DFT results

FeMn2NbO6 (space group R3) / r2SCAN+U shifted to the HSE06 gap / threshold energy for direct absorption of 1 per micrometer: 2.80 eV / calculated absorption edge offset above Eg: 0.04 eV / threshold energy for direct absorption of 10 per micrometer: 2.81 eV / direct absorption coefficient at 589 nm: 0.00 per μm / ideal PCE at 0.5 μm absorber thickness (direct transitions only): 7.0 %
scheelite-type O4RbTc / r2SCAN shifted to the HSE06 gap / threshold energy for direct absorption of 1 per micrometer: 5.04 eV / calculated absorption edge offset above Eg: 0.11 eV / threshold energy for direct absorption of 10 per micrometer: 5.10 eV / direct absorption coefficient at 589 nm: 0.00 per μm / ideal PCE at 0.5 μm absorber thickness (direct transitions only): 0.0 %
CdO5SiTi (space group C2/c) / r2SCAN shifted to the HSE06 gap / threshold energy for direct absorption of 1 per micrometer: 4.39 eV / calculated absorption edge offset above Eg: 0.20 eV / threshold energy for direct absorption of 10 per micrometer: 4.71 eV / direct absorption coefficient at 589 nm: 0.00 per μm / ideal PCE at 0.5 μm absorber thickness (direct transitions only): 0.0 %
ordered Rb0.5K0.5N3 (space group I422) / r2SCAN shifted to the HSE06 gap / threshold energy for direct absorption of 1 per micrometer: 5.84 eV / calculated absorption edge offset above Eg: 0.31 eV / threshold energy for direct absorption of 10 per micrometer: 5.99 eV / direct absorption coefficient at 589 nm: 0.00 per μm / ideal PCE at 0.5 μm absorber thickness (direct transitions only): 0.0 %
CsCoF3 (space group C2/m) / r2SCAN+U shifted to the HSE06 gap / threshold energy for direct absorption of 1 per micrometer: 4.89 eV / calculated absorption edge offset above Eg: 0.07 eV / threshold energy for direct absorption of 10 per micrometer: 4.94 eV / direct absorption coefficient at 589 nm: 0.00 per μm / ideal PCE at 0.5 μm absorber thickness (direct transitions only): 0.0 %
Li2MnO8P2V (space group P21/m) / r2SCAN+U shifted to the HSE06 gap / threshold energy for direct absorption of 1 per micrometer: 4.34 eV / calculated absorption edge offset above Eg: 0.55 eV / threshold energy for direct absorption of 10 per micrometer: 7.55 eV / direct absorption coefficient at 589 nm: 0.00 per μm / ideal PCE at 0.5 μm absorber thickness (direct transitions only): 0.0 %
Br6CaCsSc (space group P312) / r2SCAN+rVV10 shifted to the HSE06 gap / threshold energy for direct absorption of 1 per micrometer: 4.93 eV / calculated absorption edge offset above Eg: 0.00 eV / threshold energy for direct absorption of 10 per micrometer: 4.97 eV / direct absorption coefficient at 589 nm: 0.00 per μm / ideal PCE at 0.5 μm absorber thickness (direct transitions only): 0.0 %
Ba7Cl4CoO21V6 (space group Cmcm) / r2SCAN+U shifted to the HSE06 gap / threshold energy for direct absorption of 1 per micrometer: 3.99 eV / calculated absorption edge offset above Eg: 0.05 eV / threshold energy for direct absorption of 10 per micrometer: 4.91 eV / direct absorption coefficient at 589 nm: 0.00 per μm / ideal PCE at 0.5 μm absorber thickness (direct transitions only): 0.0 %
C6H7BrN2O2 (space group Fdd2) / r2SCAN+rVV10 shifted to the HSE06 gap / threshold energy for direct absorption of 1 per micrometer: 3.14 eV / calculated absorption edge offset above Eg: 0.03 eV / threshold energy for direct absorption of 10 per micrometer: 4.14 eV / direct absorption coefficient at 589 nm: 0.00 per μm / ideal PCE at 0.5 μm absorber thickness (direct transitions only): 3.1 %
Na2Al2SeS3 (space group C2) / r2SCAN shifted to the HSE06 gap / threshold energy for direct absorption of 1 per micrometer: 4.56 eV / calculated absorption edge offset above Eg: 0.15 eV / threshold energy for direct absorption of 10 per micrometer: 5.29 eV / direct absorption coefficient at 589 nm: 0.00 per μm / ideal PCE at 0.5 μm absorber thickness (direct transitions only): 0.0 %
high-temperature monoclinic BiO4P / r2SCAN shifted to the HSE06 gap + spin-orbit coupling / threshold energy for direct absorption of 1 per micrometer: 4.74 eV / calculated absorption edge offset above Eg: 0.10 eV / threshold energy for direct absorption of 10 per micrometer: 4.89 eV / direct absorption coefficient at 589 nm: 0.00 per μm / ideal PCE at 0.5 μm absorber thickness (direct transitions only): 0.0 %
Na2HgO2 (space group I4/mmm) / r2SCAN shifted to the HSE06 gap / threshold energy for direct absorption of 1 per micrometer: 3.75 eV / calculated absorption edge offset above Eg: 0.80 eV / threshold energy for direct absorption of 10 per micrometer: 4.11 eV / direct absorption coefficient at 589 nm: 0.00 per μm / ideal PCE at 0.5 μm absorber thickness (direct transitions only): 0.9 %
CsI8In2Rb (space group R-3) / r2SCAN+rVV10 shifted to the HSE06 gap / threshold energy for direct absorption of 1 per micrometer: 3.48 eV / calculated absorption edge offset above Eg: 0.02 eV / threshold energy for direct absorption of 10 per micrometer: 3.83 eV / direct absorption coefficient at 589 nm: 0.00 per μm / ideal PCE at 0.5 μm absorber thickness (direct transitions only): 1.3 %
C17H9ClO3 (space group P-1) / r2SCAN+rVV10 shifted to the HSE06 gap / threshold energy for direct absorption of 1 per micrometer: 3.43 eV / calculated absorption edge offset above Eg: 0.09 eV / threshold energy for direct absorption of 10 per micrometer: 3.45 eV / direct absorption coefficient at 589 nm: 0.00 per μm / ideal PCE at 0.5 μm absorber thickness (direct transitions only): 1.5 %
C16H12Cl3NO3 (space group P-1) / r2SCAN+rVV10 shifted to the HSE06 gap / threshold energy for direct absorption of 1 per micrometer: 3.81 eV / calculated absorption edge offset above Eg: 0.01 eV / threshold energy for direct absorption of 10 per micrometer: 4.24 eV / direct absorption coefficient at 589 nm: 0.00 per μm / ideal PCE at 0.5 μm absorber thickness (direct transitions only): 0.2 %
Br2Cl4Cs2Tc (space group C2/m) / r2SCAN+rVV10 shifted to the HSE06 gap / threshold energy for direct absorption of 1 per micrometer: 3.17 eV / calculated absorption edge offset above Eg: 0.04 eV / threshold energy for direct absorption of 10 per micrometer: 3.23 eV / direct absorption coefficient at 589 nm: 0.00 per μm / ideal PCE at 0.5 μm absorber thickness (direct transitions only): 2.9 %